Simulation summary

Q: What does ωB97X-D3(BJ) give for gaseous GeH3I⁻ (doublet, anion of: iodogermane)?
A: The highest Hirshfeld spin population on one H atom is 0.10 and the Hirshfeld spin population on the I atom is 0.29.